| Crystal | Space group | System | Functional | Remark | Result |
|---|---|---|---|---|---|
| LiSc2NbO6 | R3, #146 | +3% biaxial strain in the (0001) plane | MACE-MPA-0 (machine-learned potential) | - | lowest ω_opt(Γ) (< 0 if imaginary) 135.4 1/cm |
| VTaCSe2 | P3m1, #156 | - | r²SCAN+D3(BJ) | - | lowest ω_opt(Γ) (< 0 if imaginary) 107.7 1/cm |
| CsRbH4N2 | Pm | -1.5% biaxial strain in the (001) plane | DFT-PBEsol | - | lowest ω_opt(Γ) (< 0 if imaginary) 44.33 1/cm; average high-frequency dielectric constant 2.990; isotropically averaged refractive index n(λ → ∞) 1.729 |
| Ta2NiIrPt2Zn2 | C222 | - | DFT-r2SCAN | - | lowest ω_opt(Γ) (< 0 if imaginary) 69.33 1/cm |
| Sb2Se5 | Fdd2 | - | DFT-PBEsol | - | lowest ω_opt(Γ) (< 0 if imaginary) 10.34 1/cm; average high-frequency dielectric constant 7.184; isotropically averaged refractive index n(λ → ∞) 2.680 |
| Ca2RuNiGe2 | P-4m2, #115 | - | PET-OMat-S (machine-learned potential) | - | lowest ω_opt(Γ) (< 0 if imaginary) 117.8 1/cm |
| Mg4SnTe5 | I4/mmm, #139 | - | DFT-r2SCAN | - | lowest ω_opt(Γ) (< 0 if imaginary) 38.04 1/cm |
| HgGa4P4Se | R3m | - | DFT-PBEsol | - | lowest ω_opt(Γ) (< 0 if imaginary) 23.27 1/cm |
| NbZnI4 | C2/m | - | r²SCAN+D3(BJ) | - | lowest ω_opt(Γ) (< 0 if imaginary) 57.65 1/cm |
| ordered Zn0.5Cd0.5Se | P-4m2, #115 | - | DFT-r2SCAN | - | lowest ω_opt(Γ) (< 0 if imaginary) 37.53 1/cm |
| In2TiF6 | C2/m | - | DFT-PBEsol | - | lowest ω_opt(Γ) (< 0 if imaginary) 32.30 1/cm; average high-frequency dielectric constant 4.010; isotropically averaged refractive index n(λ → ∞) 2.002 |
| V2MoTe6 | C2/m, #12 | -1.5% uniaxial strain along [010] | r²SCAN+D3(BJ) | - | lowest ω_opt(Γ) (< 0 if imaginary) 56.69 1/cm |
| SrHOI | P6_3mc, #186 | at 1.5 GPa | r²SCAN+D4 | - | lowest ω_opt(Γ) (< 0 if imaginary) 32.69 1/cm; average high-frequency dielectric constant 3.351; isotropically averaged refractive index n(λ → ∞) 1.831; birefringence (n_e − n_o) -0.008 |
| NiAl3 | C2/m, #12 | +1% uniaxial strain along [100] | DFT-HSE06 | doubtful: it relaxed to a cell whose proportions differ from the given one's by over 8% | lowest ω_opt(Γ) (< 0 if imaginary) 113.3 1/cm |
| TiRhAl6 | P4/mmm | - | PET-OMAD-S (machine-learned potential) | - | lowest ω_opt(Γ) (< 0 if imaginary) 47.46 1/cm |
| VCrIr3Fe3 | P-6m2, #187 | - | DFT-PBEsol | doubtful | lowest ω_opt(Γ) (< 0 if imaginary) 109.2 1/cm |